Computed values

| Crystal | Space group | System | Functional | N(E) within ~0.2 eV of E_F [states/eV per atom] |
|---|---|---|---|---|
| CaGe2P2 | #166 | - | HSE06 hybrid DFT | 0.049 |
| Y5RuAg4 | - | (101)-oriented film, about 10 Å thick (on the ordered crystal's own axes), with Au for the outermost Ag | MGGAC | 0.776 |